At the PBE level, TiPrO2N [Pna21] shows a volume of 12.4 Å³/atom.

At the r²SCAN+rVV10 level, EuHPO4 [P21/m] shows a formation energy of -2.58 eV/atom.

According to r2SCAN, the hafnium tantalum oxide Hf3Ta2O11 [P-1] has a net magnetic moment of 0.00 μB/atom.

At the PBE level, intermetallic Sc2Co [I4/mcm] shows a net magnetic moment of 0.00 μB/atom.

At the r2SCAN level, the yttrium rhodium gallium boride YRh2GaB [Cmcm] shows a calculated band gap of 0.00 eV.

According to r2SCAN, CaPd3Al2 [P6/mmm] has a net magnetic moment of 0.00 μB/atom.

At the r²SCAN+rVV10 level, Gd3CNF2 [P-3m1] shows a volume of 15.7 Å³/atom.

At the r²SCAN+U level, potassium tetrachloroferrate(III) [I-4] shows a density of 2.22 g/cm³ and an energy above competing phases of 25 meV/atom.

According to r²SCAN+rVV10, WCeO3N [Cc] (remark: the magnetic order is undecided) has a largest atomic moment of 0.94 μB, a magnetisation of 0.14 T and a lead of parallel spins over the best other order of 1 meV per magnetic atom.

According to PBE, intermetallic LiScPtSn [F-43m] has a formation energy of -0.92 eV/atom.

At the r²SCAN+rVV10 level, GaTaO4 [P-42c] shows a formation energy of -2.43 eV/atom.

According to r2SCAN, aluminate sodalite Al6Sr4O12S has a formation energy of -3.24 eV/atom.